Task: estimate the rVV10 result for a nanosheet of ordered ZrSe$_{1.5}$Te$_{0.5}$ [Cc] (1 monolayer).
Answer: energy of cleavage 0.34 J/m²

Q: What does DFT-LDA give for a nanosheet of InSbTe$_3$ [P2/m] (1 monolayer)?
A: The energy of cleavage is 0.31 J/m².

Q: What does rVV10 give for a nanosheet of ordered MoSe$_{1.6}$Te$_{0.4}$ [Cm] (thickness of 2 layers)?
A: The energy of cleavage is 0.46 J/m².

Task: estimate the r2SCAN+D3(BJ) result for a nanosheet of Se$_2$SnZn [P6$_3$mc] (thickness of 2 layers).
Answer: energy of cleavage 0.35 J/m²

Task: estimate the rVV10 result for a nanosheet of Se$_2$SnTe$_2$Ti [P2/m] (thickness of 2 layers).
Answer: energy of cleavage 0.46 J/m²

Q: What does r2SCAN+D3(BJ) give for a nanosheet of Mo$_3$S$_{10}$Ti$_2$ [Cm] (1 monolayer)?
A: The energy of cleavage is 0.47 J/m².

Task: estimate the r2SCAN+rVV10 result for a nanosheet of Cr$_3$Te$_8$Ti [R$\bar{3}$m] (1 monolayer).
Answer: energy of cleavage 0.32 J/m²

Q: What does r2SCAN+D3(BJ) give for a nanosheet of CuNb$_2$Se$_6$ [C2/m] (thickness of 2 layers)?
A: The energy of cleavage is 0.45 J/m².

Q: What does PET-MAD-S 1.6+D3(BJ) (machine-learned potential) give for a nanosheet of I$_2$Se$_2$Zr [C2/m] (thickness of 4 layers)?
A: The energy of cleavage is 0.26 J/m².

Q: What does r2SCAN+rVV10 give for a nanosheet of GeTe [P2$_1$2$_1$2$_1$] (thickness of 2 layers)?
A: The energy of cleavage is 0.30 J/m².

Task: estimate the r2SCAN+D3(BJ) result for a nanosheet of NbSSe$_3$W [Pmn2$_1$] (thickness of 2 layers).
Answer: energy of cleavage 0.50 J/m²

Task: estimate the HSE06+D3 result for a nanosheet of HfS$_2$ [R$\bar{3}$m] (thickness of 3 layers).
Answer: energy of cleavage 0.24 J/m²

Task: estimate the r2SCAN+D3(BJ) result for a nanosheet of ordered WS$_{1.5}$Se$_{0.5}$ [P2$_1$/m] (1 monolayer).
Answer: energy of cleavage 0.45 J/m²

Task: estimate the r2SCAN+D3(BJ) result for a nanosheet of SSe$_5$Sn$_2$Ta [Cm] (thickness of 2 layers).
Answer: energy of cleavage 0.33 J/m²

Task: estimate the r2SCAN+D3(BJ) result for a nanosheet of NiSTe [P3m1] (thickness of 2 layers).
Answer: energy of cleavage 0.80 J/m²

Q: What does r2SCAN+D3(BJ) give for a sheet of In2S3 [Cm] (1 layer)?
A: The energy of cleavage is 0.29 J/m².